Simulation summary

r2SCAN meta-GGA run on scheelite-type thorium germanate, (001) face, against: GaAs finished: ionization potential (semilocal DFT) = 7.39 eV, electron affinity (semilocal DFT) = 2.46 eV
r²SCAN+rVV10 run on zinc-blende iron monocarbide, (110) face, atoms: as cut finished: ionization potential (semilocal DFT) = 5.15 eV, electron affinity (semilocal DFT) = 4.47 eV